Computed values

compound; space group; system; method; remark; γ_surf [J/m^2]
Co3Ti2Y(110); P4/mmm; slab thickness = 6.3 Å; BEEF-vdW; doubtful: it includes the strain energy of another functional's geometry; 1.57
ordered Hg0.4Zn0.6S(100); Imm2; slab thickness = 7.8 Å; PET-OMat-S (machine-learned potential); -; 0.26
K2Li2ThS4; C2/m; (010) surface, 8.2 Å film; DFT-r2SCAN; -; 0.78
Cs2TeCl4I2(101); I4/mmm; slab thickness = 12.5 Å; PET-OMat-S (machine-learned potential); -; 0.02
PtMoHf2Si2(010); Pmc2_1; slab thickness = 15.4 Å; DFT-HSE06; doubtful: it includes the strain energy of another functional's geometry; 2.48
InZnNO(010); Pmc2_1; slab thickness = 17.4 Å; DFT-HSE06; -; 1.68
ZnHg2O3(100); Cmc2_1; slab thickness = 15.8 Å; r2SCAN+D3(BJ); -; 0.72
HfZr2; Cmcm; (001) surface, 10.1 Å film; PET-OMAD-S (machine-learned potential); -; 1.65
MgScNiCu; F-43m; (110) surface, 8.8 Å film; DFT-PBEsol; -; 1.35
TaW2Mo; F-43m; (110) surface, 9.0 Å film; HISS+SOC; doubtful: it includes the strain energy of another functional's geometry; 3.69
γ-MnO2; C2/m; (001) surface, 19.6 Å film; SevenNet-0 (machine-learned potential); not the ground state; 0.55
CaNbB4; P6/mmm; (11-20) surface, 7.7 Å film; DFT-r2SCAN; -; 2.52
NiIrScY(110); F-43m; slab thickness = 6.9 Å; DFT-PBEsol; -; 1.49
Rh2Ce3(10-11); R-3; slab thickness = 13.4 Å; MACE-MPA-0 (machine-learned potential); -; 0.77
MnTiBa2Se6(10-10); P-3m1; slab thickness = 6.0 Å; DFT-PBEsol; not the ground state; 0.27
Al3Ag(100); P4/nmm; slab thickness = 8.6 Å; DFT-HSE06; doubtful: it includes the strain energy of another functional's geometry; 0.98
Rh8Ti(110); I4/mmm; slab thickness = 22.8 Å; PET-OMAD-S (machine-learned potential); -; 2.34
RuBa2LiO6(110); Fm-3m; slab thickness = 11.3 Å; optB88-vdW; doubtful: it includes the strain energy of another functional's geometry; 0.98
Cu8Ni(001); I4/mmm; slab thickness = 3.6 Å; AM05; doubtful: it includes the strain energy of another functional's geometry; 2.29
antifluorite dimagnesium carbide(110); -; slab thickness = 15.3 Å; DFT-PBEsol; -; 1.45
Mo2WTa3(110); P4/mmm; slab thickness = 4.5 Å; EAM (force field); -; 2.15
ordered CaSnAs0.5P0.5(110); P4mm; slab thickness = 11.8 Å; WC; doubtful: it includes the strain energy of another functional's geometry; 0.53
GaZnNi2Sc4(10-10); R-3m; slab thickness = 6.6 Å; DFT-HSE06; doubtful: it includes the strain energy of another functional's geometry; 1.48
Ta2Mo2C3; C2/m; (001) surface, 15.6 Å film; PET-OMAD-S (machine-learned potential); -; 2.29